Simulation summary

PBE gives CsRbNa2H4O4 in Cm (remark: doubtful: the cell and its end members may not have kept one structure) an alloy formation enthalpy from the Pm parent compounds RbNaH2O2 and CsNaH2O2 of 1.295 meV/atom.

revPBE gives SrCaAu4O8 in I-4 a Γ-point frequency of the computational cell's topmost phonon branch of 573.1 cm-1 and an alloy formation enthalpy from the I41/a parent compounds SrAu2O4 and CaAu2O4 of 3.153 meV/atom.

PET-OMat-S (machine-learned potential) gives a neutral Co vacancy in B20 CoGe in P213 (32-atom cell, Co-rich) a formation enthalpy of 0.61 eV.

PW91 predicts that RuNiSi4 in P4/mmm has a D(E) averaged from about 0.2 eV below to about 0.2 eV above EF of 0.359 states/eV per atom.

PBEsol predicts that AlInGa6N8 in P1 (remark: doubtful: it relaxed to a cell whose proportions differ from the given one's by over 8%) has a volume of 11.7 Å³/atom.

r2SCAN gives MgZn2O3 in Cm an average distance d_avg from Zn to the 4 nearest atoms of 1.980 Å.

WC gives neutral oxygen in an interstitial position in In5As4Sb in Cm (30-atom cell, μi = μi(pure element)) (remark: doubtful: it includes the strain energy of another functional's geometry) a formation enthalpy of -0.67 eV.

PBEsol predicts that the (110) surface of ThCoGa4 in Cmcm (11.9 Å film) has an electron work function of 3.74 eV.

WC gives the (001) surface plane of Cu4TiS4 in I-42m (10.5-Å-thick slab) an EA of 4.87 eV.

rev-vdW-DF2 gives a free-standing 2D crystal of r-BN (layer number N = 1) an electron band mass of 0.95 m_e.

PBEsol gives HfTi3Si4 in Pmmm a D(E) averaged from about 0.4 eV below to about 0.4 eV above EF of 0.569 states/eV per atom.

PBE predicts that a neutral tantalum vacancy (13-fold site) in Ta5As4 in I4/m (cell size N_atoms = 27) has a D(E) averaged from about 0.4 eV below to about 0.4 eV above EF of 0.459 states/eV per atom.

HSEsol gives the (010) surface of Cd2Hg3Se2Te3 in Cm (4.6 Å film) a computed minimum direct band gap of 2.205 eV.

PBE+D3(BJ) predicts that a free-standing 2D crystal of CdZnCl4 in C2/m (2-layer stack) has an EA of 3.88 eV.

LDA gives TiVTe4 in P2/m a magnetization M of 0.17 μB/atom.

AM05 gives Ti2AlGaO6 in R3 (remark: doubtful: it includes the strain energy of another functional's geometry) an alloy formation enthalpy from the R3c parent compounds TiAlO3 and TiGaO3 of 3.029 meV/atom.